Calculated properties

* solute W atom at the coincidence boundary between the (0001) faces of Ru and Ti, substituting on the most open Ru site, one solute atom per 1.01 nm², matched at 16:13 surface cells, rotated by 13.9°, Ti strained by 2.2% and 2.2%: DFT (r2SCAN) (remark: not checked against measurements; an idealized interface, with no sites tried inside the Ti) impurity segregation energy with respect to the substitutional position in bulk Ru (negative = attractive) 0.55 eV
* an adlayer of CO on Ni(111), 0.85 nm² cell: RPBE//rev-vdW-DF2 (remark: not checked against measurements; lies above a mixture of thinner and denser layers in rev-vdW-DF2) mean energy of adsorption per adsorbed species at 10.6 nm⁻² (more negative = stronger binding, zero = unbound) -1.20 eV
* CH3I on Ni/Si-terminated NiSi(111): detailed balance with unit sticking on optB88-vdW//rev-vdW-DF2 (remark: the same calculation in rev-vdW-DF2 missed its lab check on binding energies) log10 of the desorption rate constant in s⁻¹ at 200 °C 8.7, log10 of the desorption rate constant in s⁻¹ at 300 °C 9.7, log10 of the desorption rate constant in s⁻¹ at 400 °C 10.4
* amorphous In-Ga oxide (In:Ga = 3:1), O atom (bonded to 3 In and 1 Ga; 3.20 Å from the defect) at an O vacancy (charge 0; the missing O was bonded to 3 In and 1 Ga; nearest metals Ga at 1.5 Å, In at 1.8 Å, In at 2.4 Å, In at 3.3 Å and Ga at 3.3 Å): HSE06 on r2SCAN geometries (remark: such values missed their lab check; a learned potential made the glass) ¹⁷O quadrupolar coupling constant C_Q 2.92 MHz
* an isolated pair of neutral Li and S atoms, lowest electronic state found, relative to the separate atoms: scalar-relativistic CCSD(T) (remark: not checked against measurements; less sure, as one determinant describes the pair poorly) interaction potential at an internuclear distance of 0.2 Å 1198.0 eV
* isolated neutral P–Br diatomic system, for the lowest-energy unrestricted determinant found: scalar-relativistic r2SCAN mean-square total spin ⟨S²⟩ at a distance of 0.2 Å 0.00, mean-square total spin ⟨S²⟩ at a distance of 0.25 Å 6.00, mean-square total spin ⟨S²⟩ at a distance of 0.3 Å 6.01, mean-square total spin ⟨S²⟩ at a distance of 0.35 Å 6.01, mean-square total spin ⟨S²⟩ at a distance of 0.4 Å 6.01, mean-square total spin ⟨S²⟩ at a distance of 0.45 Å 6.01
* uncovered amorphous Al2O3 surface, reaction Al(acnac)2* + Hacnac(g) → Al(acnac)3* + H* (on O) (acnac = 4-iminopent-2-en-2-olate) at a top Al atom (originally bonded to 3 O), 1.11 nm² surface cell: r2SCAN+rVV10 (remark: not checked against measurements; a state may be metastable; crowded by its periodic images; one patch of a glass that a learned potential made) energy of reaction for ligand uptake -1.08 eV
* reaction Ru(cymene)(chd)(g) + (CH3)3CNH2(g) → Ru(s) + C6H6(g) + 13/2 C2H4(g) + HCN(g), chd: 1,3-cyclohexadiene, cymene: p-cymene: ωB97M-V with measured sublimation enthalpies (remark: this method missed its lab check) ΔH(298 K) of reaction 5.42 eV
* In-Ga-Zn oxide (amorphous, 4:2:3 metal atomic ratio), Zn atom (bonded to 4 O at 1.89 to 2.07 Å), quenched, defect-free, sample ID 2: r2SCAN with semicore states (remark: such values missed their lab check; a learned potential made the glass) ⁶⁷Zn quadrupole coupling C_Q (eQV_zz/h) 25.7 MHz
* m-HfO2, B_Hf defect, 1E20 defects/cm3 of charge -1, B shifted off its lattice site (interstitial-like, adjacent vacancy), no phonon scattering by carriers, direction-averaged: HSE06 (partly with r2SCAN force constants) + T-matrix and Boltzmann transport (remark: the same calculation in r2SCAN missed its lab check on dopants that give free carriers; the defect's scattering is probably a little low; the host's anharmonic force constants fit less well than usual) suppression of the phonon thermal conductivity at 300 K 25 %, increase in inverse thermal conductivity at 300 K 25 m K/kW
* bixbyite In2O3 in Ia-3, vanadium (V, which isn't a vacancy) on In's site, on the In site with 6 O neighbours at a mean 2.19 Å, net spin 0 μB at charge +2 and 1 μB at charge +1: HISS (remark: such barriers missed their lab check, and real ones can be far lower) classical electron capture barrier at charge +2 from the configuration coordinate diagram 0.06 eV, Marcus-theory energy barrier to electron capture, initial charge +2 0.10 eV
* the gas-phase protolysis MoCl5 + CH3CH(CH3)OH → Mo(CH3CH(CH3)O)Cl4 + HCl: PW6B95-D3(BJ)//ωB97X-D3(BJ) (remark: the same calculation in ωB97M-V missed its lab check on transition metals' reaction enthalpies) Δ_rH(298 K) -51.2 kJ mol⁻¹